DFT results

NiAs-type PtSn [P6_3/mmc], Fe-on-Pt substitution, 1 out of 16
functional: vdW-DF-cx
remark: doubtful
total magnetization of the cell: 1.967 μB

MgInAl [I4mm], neutral Al vacancy, 27-atom supercell
functional: DFT-r2SCAN
mean outward relaxation of the nearest neighbours around the defect: -0.015 angstrom
maximum host-atom displacement: 0.306 angstrom

CaTaIr [P4/nmm]
functional: DFT-PBEsol
DOS within ~0.2 eV of E_F: 0.659 states/eV per atom

ordered PbSe0.625Te0.375 [R-3m], neutral Te-on-Se antisite (site 3 of 3), 48-atom supercell
functional: HSEsol+SOC
theoretical gap between the highest occupied and lowest unoccupied levels: 0.142 eV

TiNbO4, thin film exposing the (110) face, ~7 Å thick ({100} of the parent tetragonal lattice)
functional: DFT-HSE06
DOS within ~0.2 eV of E_F: 0.129 states/eV per atom

Ca2Ni6GeC [R-3m], Ag-on-Ni substitution, 1 out of 24
functional: DFT (LDA)
DOS within ~0.4 eV of E_F: 0.533 states/eV per atom

CsIBrF [I4/mmm]
functional: DFT-PBEsol
remark: doubtful
reciprocal of the direction-averaged inverse hole effective mass: 1.629 mₑ

Sc2Te3 [R-3c], (0001) surface, 13.2 Å film
functional: HISS+SOC
conduction band minimum below the vacuum level: 5.00 eV